According to PBEsol, cubic lutetium dihydride has a density of states within about 0.2 eV of the Fermi level of 0.192 states/eV per atom, a mean Fermi velocity of 7.195 10⁵ m/s, a Drude plasma energy (mean over directions) of 5.130 eV and a resistivity times mean free path, ρλ (mean over directions) of 13.74 10⁻¹⁶ Ω m². According to WC, ZrMoN₂ (P3̄m1, No. 164) (+2% axial strain in the [0001] direction) has a density of states within about 0.2 eV of the Fermi level of 0.291 states/eV per atom. At the PBEsol level, Sn₂SbVO₆ (Pmm2, No. 25) (using the Sn₂SbNbO₆ cell parameters) shows a density of states within about 0.2 eV of the Fermi level of 0.275 states/eV per atom, a spin polarisation near the Fermi level of 75.01 % and a largest spin moment on one atom of 0.476 μB. At the PBE level, SrBaRu₂O₆ (Fm3̄m, No. 225) shows a density of states within about 0.2 eV of the Fermi level of 0.493 states/eV per atom and a spin polarisation near the Fermi level of 1.69 %. At the LDA level, HfNbCl₆ (Fm3̄m, No. 225) shows a density of states within about 0.2 eV of the Fermi level of 0.646 states/eV per atom. At the PBE level, NbTi₃Si₄ (Pmmm, No. 47) ((001)-plane biaxial strain: +2.4%, cell clamped out of plane) shows a density of states within about 0.2 eV of the Fermi level of 0.623 states/eV per atom. At the PBEsol level, HfTa₃N₄ (P6̄m2, No. 187) shows a density of states within about 0.2 eV of the Fermi level of 0.194 states/eV per atom. At the PBE+D3 level, La₂Ag₄MgIn (P4/mmm, No. 123) shows a density of states within about 0.2 eV of the Fermi level of 0.725 states/eV per atom. According to LDA, ZrMoC₂ (P4/mmm, No. 123) (+0.75% axial strain in the [001] direction) has a density of states within about 0.2 eV of the Fermi level of 0.422 states/eV per atom and a mean Fermi velocity of 6.277 10⁵ m/s. At the r²SCAN level, SnVN₂ (R3̄m, No. 166) shows a density of states within about 0.2 eV of the Fermi level of 0.335 states/eV per atom and a mean Fermi velocity of 4.910 10⁵ m/s. At the LDA level, GaBSb₂ (P3m1, No. 156) shows a density of states within about 0.2 eV of the Fermi level of 0.097 states/eV per atom. According to PBE, ordered Sn₀.₃Ge₀.₃Si₀.₄ (Imm2, No. 44) (+0.75% axial strain in the [010] direction) (remark: doubtful) has a density of states within about 0.2 eV of the Fermi level of 0.098 states/eV per atom. At the LDA level, CoRh (P3m1) (on the lattice of CoFe) (remark: doubtful) shows a density of states within about 0.2 eV of the Fermi level of 1.305 states/eV per atom, a spin polarisation near the Fermi level of -8.24 % and a largest spin moment on one atom of 1.290 μB. At the PBE level, LuPdIn (P-62m) (-1% biaxial strain in the (0001) plane) shows a density of states within about 0.2 eV of the Fermi level of 0.622 states/eV per atom. At the LDA level, Mn₃Co₃Pt₂ (P4mm, No. 99) ((001)-plane biaxial strain: +2%, cell clamped out of plane) (remark: not the ground state) shows a density of states within about 0.2 eV of the Fermi level of 1.044 states/eV per atom, a spin polarisation near the Fermi level of -39.90 % and a largest spin moment on one atom of 3.546 μB. According to rSCAN, CuAg2BN2 (I4/mmm) has a density of states within about 0.2 eV of the Fermi level of 0.351 states/eV per atom. At the r²SCAN level, WC-type tantalum mononitride (+1.5% (0001) biaxial strain) shows a density of states within about 0.2 eV of the Fermi level of 0.035 states/eV per atom. At the PBEsol level, Fe2CuPtB4 (Pm) shows a density of states within about 0.2 eV of the Fermi level of 0.474 states/eV per atom, a spin polarisation near the Fermi level of -3.97 % and a largest spin moment on one atom of 0.612 μB. At the PBEsol level, PtCoSi₂ (Pmc2₁, No. 26) (+2.4% [100] uniaxial strain, lateral dimensions fixed) shows a density of states within about 0.2 eV of the Fermi level of 0.209 states/eV per atom. At the PBE level, RePt₂Ni (P4/mmm, No. 123) (using the FePt₂Ni cell parameters) shows a density of states within about 0.2 eV of the Fermi level of 1.376 states/eV per atom and a largest spin moment on one atom of 0.000 μB. According to PW91, WC-type molybdenum mononitride has a density of states within about 0.2 eV of the Fermi level of 0.557 states/eV per atom and a mean Fermi velocity of 6.163 10⁵ m/s. At the PW91 level, cubic perovskite BaFeO₃ (+1% (001) biaxial strain) shows a density of states within about 0.2 eV of the Fermi level of 0.231 states/eV per atom, a spin polarisation near the Fermi level of -22.22 % and a largest spin moment on one atom of 2.819 μB. According to r²SCAN, PdAu3 (I4/mmm) (+0.75% uniaxial strain along [001]) has a density of states within about 0.2 eV of the Fermi level of 0.303 states/eV per atom, a mean Fermi velocity of 9.705 10⁵ m/s, an energy relative to the unstrained cell of 0.112 meV/atom and a uniaxial stress, positive in tension of 0.269 GPa. According to PBEsol, PtNiCo₃ (P3m1, No. 156) has a density of states within about 0.2 eV of the Fermi level of 0.928 states/eV per atom, a spin polarisation near the Fermi level of -66.75 % and a largest spin moment on one atom of 1.811 μB.